{"formula": "CdAl₄Sb₄S", "sg": "I4̄", "xc": "r²SCAN+rVV10", "average volume per atom [A^3/atom]": 27.8}
{"formula": "(101̄0) Ti₃GeC₂ MAX phase surface", "xc": "the study of adsorption in HSE06+D4 (starting from r²SCAN's structures)", "OH adsorption energy (HSE06+D4) [eV]": -1.21, "HSE06+D4 adsorption energy of chlorine [eV]": -1.85, "HSE06+D4 adsorption energy difference ΔE_Cl* − ΔE_OH* [eV]": -0.63}
{"formula": "Pb₇ZnZr₈O₂₄", "sg": "P1", "xc": "B3LYP", "D_calc [g/cm3]": 7.27, "energy relative to competing phases [meV per atom]": 77}
{"formula": "CaAu₂Si", "sg": "Cmcm", "xc": "r2SCAN", "mean E_vac for a set of vacancies [eV]": 0.87}
{"formula": "SrCaYRuO6", "sg": "Pc", "case": "(001) surface", "xc": "r2SCAN", "specific surface energy [J m⁻²]": 1.19}
{"formula": "Mg₄Ir₇Ge₆", "sg": "Im3̄m", "case": "neutral V_Mg", "xc": "r2SCAN", "vacancy-induced Δμ_tot [μB]": 0.00}
{"formula": "HfPt8", "sg": "I4/mmm", "xc": "r2SCAN", "formation enthalpy [eV atom⁻¹]": -0.56}
{"formula": "langasite-type Sr₃Ga₃TaSi₂O₁₄", "xc": "DD-r²SCANH with spin-orbit coupling", "E_g^dir − E_g (DD-r2SCANH) [eV]": 0.09}
{"formula": "NaGdGeO₄", "sg": "Pnma", "xc": "r²SCAN+rVV10", "average volume per atom [A^3/atom]": 14.1}
{"formula": "Li2AgSn", "sg": "F-43m", "case": "(110) surface", "xc": "r2SCAN", "remark": "on (110), nearest to Li", "r2SCAN activation energy for CO₂ dissociation from the gas phase [eV]": 0.18, "r2SCAN E_act for CO₂_ads dissociation [eV]": 1.76, "E_TS for CO₂ dissociation in r2SCAN [eV]": 0.18}
{"formula": "HfNi₄P₂", "sg": "P4₂/mnm", "xc": "r2SCAN", "D_calc [g/cm3]": 9.46, "energy relative to competing phases [meV per atom]": -19, "cohesive energy [eV atom⁻¹]": 5.34, "total DOS at the Fermi energy [per eV per atom]": 0.77}
{"formula": "Mg₆SiO₈", "sg": "Fm3̄m", "xc": "r2SCAN", "D_calc [g/cm3]": 3.50, "energy relative to competing phases [meV per atom]": 45, "cohesive energy [eV atom⁻¹]": 5.49}
{"formula": "Y2Cu2O5", "sg": "Pna21", "xc": "r²SCAN+U", "G [GPa]": 54, "E [GPa]": 143}
{"formula": "Sc₂W₃O₁₂", "sg": "Pbcn", "xc": "HSE06", "theoretical min. direct gap [eV]": 5.85, "D_calc [g/cm3]": 4.37, "energy relative to competing phases [meV per atom]": -56, "observed": "density 4440 kg/m³"}
{"formula": "(011) KGaGeS₄ surface", "sg": "P2₁", "xc": "r²SCAN+rVV10", "specific surface energy [J m⁻²]": 0.36}
{"formula": "Li₂TiSiO₅", "sg": "P4/nmm", "xc": "r2SCAN", "G [GPa]": 69, "E [GPa]": 171}
{"formula": "KLaTe₂", "sg": "R3̄m", "xc": "r²SCAN+rVV10", "formation enthalpy [eV atom⁻¹]": -1.75}
{"formula": "Ba2BiInSe5", "sg": "Cmc21", "case": "(010) surface", "xc": "r²SCAN+rVV10", "specific surface energy [J m⁻²]": 0.55}
{"formula": "Hg₂BeTe₃", "sg": "Cmc2₁", "xc": "evGW0 from r²SCAN", "E_g^dir (evGW₀) [eV]": 1.34}
{"formula": "La2HgO2S2", "sg": "C2/m", "xc": "HSE06", "theoretical min. direct gap [eV]": 3.66, "bandgap calculated with spin–orbit coupling (SOC) [eV]": 3.13}
{"formula": "Ag16Ge7RuO24", "sg": "P1", "case": "(01-1) surface", "xc": "r2SCAN", "specific surface energy [J m⁻²]": 0.72}
{"formula": "InSnTe", "sg": "R3̄m", "xc": "HSE06", "theoretical bandgap energy [eV]": 0.36}
{"formula": "Cs₄MgBr₆", "sg": "R3̄c", "case": "neutral V_Mg", "xc": "r²SCAN+rVV10", "vacancy-induced Δμ_tot [μB]": 2}
{"formula": "ScTa₂Al₄", "sg": "I4/mmm", "xc": "phonons alone in r²SCAN, at 300 K", "r2SCAN electron mean free path at 300 K [nm]": 9.9}